Calculated properties

Task: estimate the PBE0-D3(BJ)/SMD//B3LYP-D4 result for aqueous Si-Si bond cleavage of SiH2-Si by water with NH3 assisting, ten-atom silicon cage capped with H, edge site, as on the (100) face (cluster model) (3 further explicit waters, etchant at 1 mol/L, direct path with no adduct) (remark: this method missed its lab check).
Answer: Gibbs energy of the reactant complex relative to the separated reactants (25 °C) 25.1 kJ/mol, Gibbs energy of the first transition state relative to the separated reactants (Si-O forms, Si-Si breaks and H transfer, 25 °C) 70.5 kJ/mol, Gibbs energy of the intermediate relative to the separated reactants (with the bond broken and a new group on the center, 25 °C) 57.1 kJ/mol, Gibbs energy of the second transition state relative to the separated reactants (H transfer, 25 °C) 63.2 kJ/mol and Gibbs energy of the product complex relative to the separated reactants (25 °C) -11.4 kJ/mol

Task: estimate the r2SCAN-D4/SMD//B3LYP-D4 result for Si–Si bond scission by HF2⁻ in water for the silicon model cluster SiH(SiH3)2–SiH3 (2 further explicit waters, etchant at 1 mol/L, associative path) (remark: this method missed its lab check).
Answer: Gibbs energy of the reactant complex relative to the separated reactants (25 °C) 29.3 kJ/mol, Gibbs energy of the first transition state relative to the separated reactants (Si-F forms, 25 °C) 75.2 kJ/mol, Gibbs energy of the first intermediate relative to the separated reactants (adduct, 25 °C) 69.5 kJ/mol, Gibbs energy of the second transition state relative to the separated reactants (Si-Si breaks, 25 °C) 108.8 kJ/mol, Gibbs energy of the second intermediate relative to the separated reactants (with the bond broken and a new group on the center, 25 °C) 109.2 kJ/mol and Gibbs energy of the third transition state relative to the separated reactants (H transfer, 25 °C) 109.8 kJ/mol